MS2 run on LiAl2 in Fm-3m finished: formation energy from the elements = 0.21 eV/atom
LDA run on CuInBi in I4mm finished: formation energy from the elements = 0.20 eV/atom
r²SCAN run on ZrMo2N3 in Immm finished: formation energy from the elements = -0.80 eV/atom
LDA run on AgCuS in Cmcm finished: formation energy from the elements = -0.14 eV/atom
PBE+U run on Pb3Fe2Ge4O14 in P321 finished: formation energy from the elements = -1.86 eV/atom
SevenNet-0+D3(BJ) (machine-learned potential) run on MgZnTe2 in Pmn2_1 finished: formation energy from the elements = -0.60 eV/atom
SevenNet-0 (machine-learned potential) run on Ru2Pt2GeSi3 in Pm finished: formation energy from the elements = -0.63 eV/atom
GGA-PBEsol run on Ir2TlSn2 in P-3m1 finished: formation energy from the elements = 0.00 eV/atom
PET-OMAD-S+D3(BJ) (machine-learned potential) run on InGaS2 in R3m finished: formation energy from the elements = -0.63 eV/atom
rev-vdW-DF2 run on ilmenite-type MgGeO3 in R-3 (remark: doubtful: it includes the strain energy of another functional's geometry) finished: formation energy from the elements = -2.33 eV/atom [observed: MgGeO3 (phase not stated): formation enthalpy -1208.3 kJ/mol, or -2.5046 eV/atom (298 K)]
PET-OMat-S (machine-learned potential) run on HfSi5C3Ge3 in Pm finished: formation energy from the elements = 0.24 eV/atom
SevenNet-l3i5 (machine-learned potential) run on MgZnGe2O6 in R3 finished: formation energy from the elements = -1.84 eV/atom
RPBE run on ZnSiN2 in R3m finished: formation energy from the elements = -0.32 eV/atom
MACE-MPA-0 (machine-learned potential) run on Cs6AuCuO2 in P-6m2 finished: formation energy from the elements = -0.64 eV/atom
GGA-PBEsol run on Cu3Br2I in I4/mmm finished: formation energy from the elements = -0.15 eV/atom
PET-OMAD-S (machine-learned potential) run on CdHgSSe in P3m1 finished: formation energy from the elements = -0.39 eV/atom
GGA-PBE run on PbZrO3 in Amm2 finished: formation energy from the elements = -2.48 eV/atom
GGA-PBEsol run on NbMo3O8 in C222 (remark: doubtful: the run may have ended in a false, metastable or unconverged electronic or spin state) finished: formation energy from the elements = -1.93 eV/atom
LDA run on Ba2SrTi3O9 in P3m1 (remark: doubtful: it includes the strain energy of another functional's geometry) finished: formation energy from the elements = -3.46 eV/atom
LDA run on Cd2AsCl in R3m finished: formation energy from the elements = -0.34 eV/atom
PBE+D3(BJ) run on MgHg3S4 in Pm (remark: doubtful: it includes the strain energy of another functional's geometry) finished: formation energy from the elements = -0.52 eV/atom
rev-vdW-DF2 run on ZnGe2HfO5 in P3m1 finished: formation energy from the elements = -1.89 eV/atom
r²SCAN run on hexagonal La2O3 in P-3m1 finished: formation energy from the elements = -3.69 eV/atom [observed: formation enthalpy -428.7 kcal/mol, or -3.718 eV/atom (hexagonal, 298.15 K)]
GGA-PBE run on MgCd2ZnS4 in P3m1 (remark: doubtful: it includes the strain energy of another functional's geometry) finished: formation energy from the elements = -0.86 eV/atom